Computed values

BAs (F-43m), Si on B's site at the B core of the 30° Shockley partial, Burgers vector 1/6⟨112⟩, line along ⟨110⟩, glide plane (111), core structure: glide set, with its core atoms paired along the line, one defect per 13.5 Å of line by r2SCAN (remark: this method missed its lab check in Si; includes the potential of a charged line, which depends on the cell) → segregation energy to the dislocation with EF at VBM + 0.11 eV, sign chosen so that positive means attraction 0.97 eV, segregation energy to the dislocation with EF at VBM + 0.7 eV, sign chosen so that positive means attraction 0.97 eV
cubic Si (No. 227), Ge interstitial at the perfect 60° dislocation, Burgers vector 1/2⟨110⟩, line along ⟨110⟩, glide plane (111), core structure: glide set, with a 5/7 ring and its core atoms paired along the line, one defect per 15.4 Å of line by r2SCAN (remark: this method missed its lab check; the clean dislocation would itself be charged) → segregation energy from the bulk (charge state +2) to the dislocation core (charge state 0), Fermi level at mid-gap, sign chosen so that positive means attraction 2.46 eV
AlN (P63mc), interstitial Mg at the perfect basal screw dislocation, Burgers vector 1/3⟨11-20⟩, line along ⟨11-20⟩, core structure: shuffle set, in the middle of a six-membered ring, one defect per 12.4 Å of line by HSE06 on r²SCAN geometries (remark: the same calculation in r2SCAN missed its lab check in Si; the core shifts or is rebuilt, so it depends on the defects' spacing) → segregation energy to the dislocation with EF at VBM + 0.27 eV, sign chosen so that positive means attraction 1.47 eV, segregation energy to the dislocation with EF at VBM + 5.28 eV, sign chosen so that positive means attraction 6.37 eV
W (Im-3m), Hf on W's site at the 1/2⟨111⟩ edge dislocation, Burgers vector 1/2⟨111⟩, line along ⟨112⟩, glide plane (110), one defect per 7.7 Å of line by PBEsol (remark: the same calculation in r2SCAN missed its lab check) → defect–dislocation binding energy, positive for attraction 0.98 eV
Ge (Fd-3m), Ni on Ge's site at the 90° Shockley partial, Burgers vector 1/6⟨112⟩, line along ⟨110⟩, glide plane (111), core structure: glide set, with the single-period reconstruction, one defect per 16.1 Å of line by dielectric-dependent r²SCAN hybrid on r²SCAN geometries (remark: the same calculation in r2SCAN missed its lab check in Si; the clean core has a lower form, which was corrected for; an electronic state is unsure) → Eb to the dislocation (q = -1, Eb > 0 attractive) 1.10 eV
cubic SiC (No. 216), substitutional Cu on the Si site at the Si-core 90° Shockley partial, Burgers vector 1/6⟨112⟩, line along ⟨110⟩, glide plane (111), core structure: glide set, with the double-period reconstruction, one defect per 12.3 Å of line by HSE06 on r²SCAN geometries (remark: the same calculation in r2SCAN missed its lab check in Si) → segregation energy to the dislocation with EF at VBM + 0.64 eV, sign chosen so that positive means attraction 3.22 eV, segregation energy to the dislocation with EF at VBM + 2.23 eV, sign chosen so that positive means attraction 2.33 eV
cubic BN (No. 216), V_N at an undissociated perfect screw dislocation, b = 1/2⟨110⟩, line direction ⟨110⟩, lowest-energy core structure found, one defect per 10.2 Å of line by r2SCAN (remark: this method missed its lab check in Si) → segregation energy to the dislocation with EF at VBM + 1.66 eV, sign chosen so that positive means attraction 2.06 eV, segregation energy to the dislocation with EF at VBM + 3.68 eV, sign chosen so that positive means attraction 3.78 eV
cubic InP (No. 216), substitutional Sn on the In site at the In-core 30° Shockley partial, Burgers vector 1/6⟨112⟩, line along ⟨110⟩, glide plane (111), core structure: glide set, with its core atoms paired along the line, one defect per 16.7 Å of line by HSE06 on r²SCAN geometries (remark: the same calculation in r2SCAN missed its lab check in Si; includes the potential of a charged line, which depends on the cell) → Eb to the dislocation (q = +1, Eb > 0 attractive) 0.75 eV
cubic GaAs (No. 216), Si_Ga substitutional defect in the Ga core of a pure-edge Lomer dislocation, Burgers vector 1/2⟨110⟩, line along ⟨110⟩, glide plane (001), core structure: 5/7 ring, one defect per 16.0 Å of line by HSE06 on r²SCAN geometries (remark: the same calculation in r2SCAN missed its lab check in Si; includes the potential of a charged line, which depends on the cell; the crystal between the cell's cores is strongly sheared) → Eb to the dislocation (q = +1, Eb > 0 attractive) 1.07 eV
cubic Ag (No. 225), P solute substituting for Ag at the edge dislocation with Burgers vector 1/2⟨110⟩, dislocation with b = 1/2⟨110⟩ lying along ⟨112⟩ in the (111) slip plane, defect–image distance 9.9 Å along the line by PBEsol (remark: the same calculation in r2SCAN missed its lab check) → defect–dislocation binding energy, positive for attraction 0.25 eV
cubic ZnS (No. 216), substitutional Cu on the Zn site at a perfect screw dislocation, Burgers vector 1/2⟨110⟩, line along ⟨110⟩, core structure: shuffle set, in the middle of a six-membered ring, one defect per 15.2 Å of line by dielectric-dependent r²SCAN hybrid on r²SCAN geometries (remark: the same calculation in r2SCAN missed its lab check in Si) → Eb to the dislocation (q = -1, Eb > 0 attractive) 0.27 eV
cubic C (No. 227), oxygen interstitial at the 30° Shockley partial, Burgers vector 1/6⟨112⟩, line along ⟨110⟩, glide plane (111), core structure: glide set, with its core atoms paired along the line, one defect per 10.1 Å of line by r2SCAN (remark: this method missed its lab check in Si) → segregation energy to the dislocation with EF at VBM + 0.07 eV, sign chosen so that positive means attraction 5.00 eV, segregation energy to the dislocation with EF at VBM + 4.16 eV, sign chosen so that positive means attraction 5.00 eV